Calculated properties

We ran HSE06 (partly with r2SCAN force constants) + T-matrix and Boltzmann transport on a Mn-for-C substitution in 3C-silicon carbide (defect charge +2, 2S = 3, off-center Mn (vacancy-interstitial-like geometry), n$_{def}$ = 1×10²⁰ cm⁻³, phonon-carrier scattering not included) (remark: the same calculation in r2SCAN missed its lab check on dopants that give free carriers; leaves out scattering by the defect's spin or reorientation; may not be converged in the phonon mesh; from a small supercell, whose images affect the defect strongly) and found that its phonon thermal conductivity at room temperature with the defect's mass mismatch but unchanged force constants is 289 W/mK.